Computed values

Crystal	System	Functional	Monoclinic cell angle [deg]	V/N_cation [Å3]
monoclinic (P21/c) HfO2 with C on 3.12% of the cation sites	stress-free, one quasi-random Hf31CO64 cell	r²SCAN+rVV10	99.4	34.35
P21/c HfO₂ with 12.5% of the cations replaced by Ga and 12.5% by Nb	stress-free, one quasi-random Hf24Ga4Nb4O64 cell	r²SCAN+rVV10	98.5	33.60
m-Hf₀.₅Zr₀.₅O₂ (space group P21/c) with substitutional V at 12.5% of cation sites and N at 6.25% of anion sites	stress-free, one quasi-random Hf14Zr14V4O60N4 cell	r²SCAN+rVV10	98.3	34.50